Computed values

tetragonal Fe3Cu5 in P4/mmm by r²SCAN => E_f 0.11 eV atom⁻¹
orthorhombic VNiSi in Pnma by r²SCAN => E_f -0.62 eV atom⁻¹